With PBEsol, we obtain for cubic SrCaAgBi (#216) a G_VRH of 22.98 GPa, a VRH-averaged elastic modulus E of 57.56 GPa, a C11 of 72.73 GPa, a C12 of 21.76 GPa, a C44 of 21.45 GPa and a Poisson's ratio (Hill) of 0.252.
With r2SCAN+rVV10, we obtain for trigonal ZrWGeS6 (#156) an enthalpy of formation of -0.9 eV per atom.
Calculations on monoclinic LaYO4 (#8) with revTPSS yield a volume per atom of 14 Å^3/atom.
With PBEsol+DMFT, we obtain for tetragonal Y3FeZn2 (#123) a largest paramagnetic-state d-shell local moment at long times of 1.047 Bohr magnetons, a max. instantaneous d moment of 1.966 Bohr magnetons and a m*/m_band of 1.500.